Calculated properties

PBEsol ΔSCF on r2SCAN+rVV10 geometries run on clean Ru(0001), C atom (bonded to 3 H and Si; one of 6 alike) of intact adsorbed SiMe3(NHSiMe3), at a coverage of 0.99/nm² (remark: not checked against measurements; at best metastable, as a reacted form is lower; the hole is probably overscreened in this small cell; a charge-transfer final state, so the main line may lie higher) finished: core-level C 1s binding-energy shift (relative to C bonded to 3 H and Si in gaseous SiMe3(NHSiMe3), after adding the adsorbate-free surface's work function) = 0.06 eV
PBEsol ΔSCF on r2SCAN+rVV10 geometries run on α-Al2O3 (0001) (hydroxylated, bridging OH: 15.3 nm⁻²), C atom (in a molecule with no bond to the surface; bonded to 2 H and 2 C; one of 2 alike) of intact adsorbed tricarbonyl(1,3-cyclohexadiene)ruthenium, at a coverage of 0.73/nm² (remark: not checked against measurements) finished: core-level C 1s binding-energy shift (relative to C bonded to 2 H and 2 C in gaseous Ru(chd)(CO)3) = -0.82 eV
r2SCAN ΔSCF on r2SCAN+rVV10 geometries run on α-cristobalite SiO2(101) surface with 4.9 single silanol groups per nm², C atom (in a molecule with no bond to the surface; bonded to 2 H and 2 C; one of 5 alike) of intact adsorbed (1,5-cyclooctadiene)(ethylcyclopentadienyl)iridium, at a coverage of 0.61/nm² (remark: not checked against measurements) finished: core-level C 1s binding-energy shift (relative to C bonded to 2 H and 2 C in gaseous Ir(EtCp)(cod), a mean over 5 such atoms) = 0.03 eV, initial-state part of the C 1s shift (relative to C bonded to 2 H and 2 C in gaseous Ir(EtCp)(cod), a mean over 5 such atoms) = 0.51 eV, final-state (screening) part of the C 1s shift (relative to C bonded to 2 H and 2 C in gaseous Ir(EtCp)(cod), a mean over 5 such atoms) = -0.48 eV
r2SCAN ΔSCF on r2SCAN+rVV10 geometries run on anatase TiO2(001) hydroxylated to 4.7 terminal OH groups/nm², C atom (in C6H15O3Ti; bonded to H, O and 2 C; one of 2 alike) of the adsorbed product of the step O-Ti(OiPr)3* + H2O → O-Ti(OH)(OiPr)2* + iPrOH (earlier: Ti(OiPr)4 binds at O-H and loses OiPr as iPrOH), at a coverage of 0.78/nm² (remark: not checked against measurements; the real surface's full reconstruction is left out; the product may have lower forms) finished: core-level C 1s binding-energy shift (relative to C bonded to H, O and 2 C in gaseous Ti(OiPr)4) = -0.20 eV, initial-state part of the C 1s shift (relative to C bonded to H, O and 2 C in gaseous Ti(OiPr)4) = 0.87 eV
r2SCAN ΔSCF on r2SCAN+rVV10 geometries run on hydroxylated (-111) surface of monoclinic HfO2 (2.3 terminal OH/nm², 2.3 bridging OH/nm², 2.3 H2O/nm²), C atom (in C4F5; bonded to C and F, and to O of the surface) of reacted hexafluorobutadiene (split into F (on Hf) and C4F5 (on O)), at a coverage of 0.76/nm² (remark: not checked against measurements; other products may be lower) finished: ΔE_B(C 1s) relative to C coordinated by 2 F and one C in C4F6 gas = -2.90 eV, ΔBE_initial-state(C 1s) vs. C bonded to 2 F and C in C4F6(g) = -1.65 eV, final-state contribution to the C 1s core-level shift relative to C bonded to 2 F and C in gas-phase C4F6 = -1.25 eV
HSE06 ΔSCF on r2SCAN+rVV10 geometries run on pristine monoclinic ZrO2(-111), C atom (bonded to 3 H and C; 2.1 Å above the adsorbate-free surface's top heavy atom; one of 2 alike) of intact adsorbed GaEt3, at a coverage of 0.75/nm² (remark: not checked against measurements) finished: C 1s core-level shift (CLS) referenced to the C atom with 3 H and one C as neighbors in an isolated GaEt3 molecule = -1.16 eV
RPBE ΔSCF on r2SCAN+rVV10 geometries run on clean Mo(110), C atom (in C5H5Co; bonded to H, 2 C and Co; one of 5 alike) of the adsorbed product of the step CoCp2 → Co(C5H5)* + C5H5*, at a coverage of 0.89/nm² (remark: not checked against measurements; the product may have lower forms) finished: work-function-corrected C 1s binding energy shift vs. C with 4 bonded H neighbours in CH4 vapour (Φ of the adsorbate-free surface added) = -1.85 eV